According to HSE06 on r2SCAN geometries, the full 60° dislocation in cubic CSi (space group F-43m) (Burgers vector 1/2⟨110⟩, line along ⟨110⟩, glide plane (111), core structure: Si core: glide set, with a 5/7 ring and its core atoms paired along the line; C core: glide set, with a 5/7 ring and a single period, dipole array with cores 15 Å apart) (remark: this method missed its lab check) has a highest filled level above the bulk valence band (over both cores, with a bulk gap of 2.23 eV) of 1.04 eV and a lowest empty level above the bulk valence band (over both cores, with a bulk gap of 2.23 eV) of 2.08 eV. According to HSE06 on r2SCAN geometries, the Frank partial bounding an intrinsic stacking fault in cubic Si (space group Fd-3m) (Burgers vector b = 1/3⟨111⟩, dislocation line ∥ ⟨110⟩, stacking fault plane (111), most stable core found, periodic dipole array, core–core distance 16 Å) (remark: this method missed its lab check) has a highest filled level above the bulk valence band (over both cores, with a bulk gap of 1.15 eV) of 0.08 eV and a lowest empty level above the bulk valence band (over both cores, with a bulk gap of 1.15 eV) of 0.75 eV. According to HSE06 on r2SCAN geometries, the full 60° dislocation in cubic CdTe (space group F-43m) (Burgers vector 1/2⟨110⟩, line along ⟨110⟩, glide plane (111), core structure: glide set, with a 5/7 ring and a single period, dipole array with cores 22 Å apart) (remark: this method missed its lab check) has a highest filled level above the bulk valence band (over both cores, with a bulk gap of 1.52 eV) of 0.83 eV and a lowest empty level above the bulk valence band (over both cores, with a bulk gap of 1.52 eV) of 1.44 eV. According to dielectric-dependent r2SCAN hybrid on r2SCAN geometries, the 90° Lomer dislocation in cubic AlAs (space group F-43m) (Burgers vector 1/2⟨110⟩, line along ⟨110⟩, glide plane (001), core structure: 5/7 ring, dipole array with cores 20 Å apart) (remark: the same calculation in HSE06 missed its lab check; the crystal between the cell's cores is strongly sheared) has a highest filled level above the bulk valence band (over both cores, with a bulk gap of 2.35 eV) of 0.67 eV and a lowest empty level above the bulk valence band (over both cores, with a bulk gap of 2.35 eV) of 2.08 eV. At the HSE06 on r2SCAN geometries level, the perfect 0° (screw) dislocation in cubic GaP (space group F-43m) (Burgers vector 1/2⟨110⟩, line along ⟨110⟩, core structure: shuffle set, in the middle of a six-membered ring, dipole array with cores 19 Å apart) (remark: this method missed its lab check) shows a highest filled level above the bulk valence band (with a bulk gap of 2.23 eV) of 0.20 eV and a lowest empty level above the bulk valence band (with a bulk gap of 2.23 eV) of 1.72 eV.